We ran a mean-field microkinetic model on optB88-vdW//rev-vdW-DF2 (worse than guessing on published processes) on thermal ALD of Pt on Pt(111) from Pt(MeCp)(CH3)3, then chd (doses: 10 Pa for 2 s then 100 Pa for 10 s, with 5 s purges, chd: 1,3-cyclohexadiene) (remark: this model missed its lab check; the model has no sink for the precursor's carbon, so any that stays limits growth; no growth of Pt, with solid C favoured; that may be false, as this functional puts deposition too far uphill; a gap in growth may be false, as a full layer can jam in the model) and found that its net number of Pt atoms deposited per unit area per cycle at 200 °C is 0.00 atoms/nm², its net number of Pt atoms deposited per unit area per cycle at 300 °C is 0.00 atoms/nm² and its net number of Pt atoms deposited per unit area per cycle at 400 °C is 0.00 atoms/nm².